Simulation summary

ordered Hf<sub>0.25</sub>Ti<sub>0.75</sub>Si<sub>2</sub> (space group C222)
functional: DFT (PBE)
formation energy from the elements: -0.53 eV atom⁻¹

ordered In<sub>0.8</sub>Al<sub>0.2</sub>N (space group C2/m), +2% (001) biaxial strain
functional: DFT (PBEsol)
a-axis length: 10.89 angstrom
lattice parameter b: 3.269 angstrom
c lattice constant: 7.893 angstrom
density: 7.660 g/cm^3
average nearest-neighbor distance ⟨d<sub>NN</sub>⟩: 2.196 angstrom
shortest bond length from Al to its first coordination sphere: 2.119 angstrom

SrCaRuO<sub>4</sub> (space group I4mm)
functional: vdW-DF-cx
density of electronic states g(E) within roughly 0.2 eV on either side of the Fermi level: 0.465 states/eV per atom

BaSr<sub>2</sub>Ti<sub>3</sub>O<sub>9</sub> (space group P4/mmm), -1.6% (001) biaxial strain
functional: HSE03
calculated band gap: 2.92 eV